We ran r2SCAN+rVV10 on Ni₄Ti₂P₃ [P3̄m1, No. 164] (remark: the magnetic order is undecided) and found that its net magnetization is 0.17 μB/atom.
When Cu₅Co₁₃Y₆ [R3̄m, No. 166] is calculated with DFT (r2SCAN), the shear elastic modulus is 33 GPa and the modulus of elasticity is 90 GPa.
We ran DFT (r2SCAN) on RuOs3O8 [Immm] and found that its largest local moment is 0.42 μ_B, its magnetisation μ0M is 0.01 T and its spin polarization ratio at the Fermi energy (absolute value) is 4 %.
When Cr₂NbP₂ [P3̄, No. 147] is calculated with DFT (r2SCAN), the net magnetization is 0.00 μB/atom.